Simulation summary

| formula | system | functional | remark | energy of solution with wurtzite ZnO as reactant and monoclinic ZrO<sub>2</sub> as product [eV per Zn] | magnitude of the doping-induced change in the vacuum-level step [eV] |
|---|---|---|---|---|---|
| substrate-free ZrO<sub>2</sub> film with a thickness of 6 cation layers, cut parallel to the (100) plane of the polar Pca21 crystal | c is the polar axis, 1×2 cell, bare, 1 Zn substituting Zr plus 1 missing O per 51 Å² cell, in the film's middle layers | LDA on r2SCAN+rVV10 geometries | not checked against measurements; the doped film is only metastable; includes a rearrangement of a face | 1.659 | 0.15 |